Simulation summary

monoclinic ZrO₂, tantalum-chlorine pair (Ta_Zr–Cl_O), charge +1, spin 1/2, on the O site with 3 Zr at a mean 2.09 Å, about C1 symmetry, nucleus: Zr with 7 O at 2.04 to 2.25 Å, 3.34 Å from the atom with the most spin by r2SCAN on HSE06 geometries (remark: hardly checked against measurements for such a metal; the isotropic part lacks core polarization; in a test radical the isotropic part was over 25% off the all-electron value) => ⁹¹Zr anisotropic hyperfine coupling constant b (A∥ = a + 2b) 0.54 MHz
HfZrO4 in Pc, Al on Hf's site next to Al on Hf's site, polar orthorhombic phase, Hf and Zr in alternate (001) planes, charge -1, spin 1/2, about C1 symmetry, nucleus: Zr with 7 O at 2.05 to 2.35 Å, 3.52 Å from the atom with the most spin by r2SCAN on HSE06 geometries (remark: this charge is never the stable one; the isotropic part lacks core polarization; in a test radical the isotropic part was over 25% off the all-electron value) => ⁹¹Zr anisotropic hyperfine coupling constant b (A∥ = a + 2b) -0.38 MHz